| compound | symmetry | method | result | expt. |
|---|---|---|---|---|
| BaI2 | P-62m | PBE+D3(BJ) | theoretical density 5.285 g cm⁻³; average nearest-neighbor distance ⟨dNN⟩ 3.533 angstrom; lattice constant a 9.116 angstrom; unit cell dimension c 5.123 angstrom; shortest interatomic distance involving Ba 3.439 angstrom | a = 9.147, c = 5.173 Å (anti-Fe2P type, powder, high-pressure form); BaI2 (Pnma): density = 5.15 g/cm³ (printed as specific gravity) |
| BAl₃Sb₄ | Pmm2 | DFT (PBEsol) | theoretical density 4.766 g cm⁻³; average nearest-neighbor distance ⟨dNN⟩ 2.542 angstrom; lattice constant a 3.929 angstrom; b 5.365 angstrom; unit cell dimension c 9.566 angstrom; avg. NN distance at the B site (5 neighbors) 2.461 angstrom | - |